r²SCAN predicts that Mn2HfBa3O9 in P3m1 has a largest spin moment on one atom of 2.762 μB.